Calculated properties

GGA-PBEsol run on orthorhombic Sr2Ag4Zn3In (#21), point defect Cu_Zn (8-fold site), 1 in 9 finished: substitution energy = 0.46 eV
PET-MAD-S 1.6 (machine-learned potential) run on tetragonal HfTaNb (#107) finished: ΔHf = 0.03 eV per atom
HSE run on beta-RbCO2 (010) surface, 5.6 Å film (remark: doubtful: it includes the strain energy of another functional's geometry) finished: surface energy per unit area = 1.61 J m⁻²
GGA-PBEsol run on orthorhombic Ga2NP (110) surface (#26), 15.2 Å film finished: electron affinity (EA) = 4.30 eV
r²SCAN run on rhombohedral FrICl2 (10-10) surface (#166), 10.9 Å film finished: ionization potential = 6.08 eV
HSE run on ScAlGe, (100) film, about 8 Å thick (on the ordered crystal's own axes), with Ga for the outermost Al finished: calculated E_gap = 0.00 eV
GGA-PBEsol run on orthorhombic PdZn5 (110) surface (#38), 5.8 Å film finished: E_vac − EF = 4.23 eV
HSE run on hexagonal MgScGa (10-10) surface (#189), 12.0 Å film finished: E_vac − EF = 3.53 eV
HSE run on monoclinic Ni2AuCuPb4 (#10) finished: calculated E_gap = 0.00 eV
HSE run on orthorhombic TiAl2 (#65), vanadium on the Al site (site 1 of 3), 1 in 24 finished: DOS within ~0.4 eV of EF = 0.355 states/eV per atom, spin polarization P close to the Fermi level = -2.32 %, largest atomic spin magnetic moment = 2.095 μB
HSE run on monoclinic K2Sn2S5 (#15), point defect As_S (site 1 of 3), 1 in 20 finished: substitution energy = 1.79 eV
GGA-PBEsol run on PbSnS2 (P-3m1), (10-10) surface, 11.9 Å film finished: electron affinity (EA) = 4.00 eV
HSE run on monoclinic Ga4Al3As6Sb (#8), neutral point defect As_Al (site 1 of 3), 56-atom cell (remark: doubtful) finished: calculated largest eigenvalue gap in the neighborhood of the Fermi level = 0.227 eV
GGA-PBEsol run on hexagonal YPtAs (#194) finished: DOS within ~0.4 eV of EF = 0.278 states/eV per atom
r²SCAN run on LaSc5Al4 (P4/mmm), (110) surface, 9.5 Å film finished: average distance from each atom to its closest neighbor = 2.922 Å, distance between the top and bottom atomic planes of the slab = 7.687 Å, closest atom–atom distance = 2.816 Å
HSE run on rhombohedral Cd4SnS4Se (#160), neutral point defect Cd_S (site 1 of 4), 30-atom cell, from the pure elements (remark: doubtful: it includes the strain energy of another functional's geometry) finished: E_form = 3.58 eV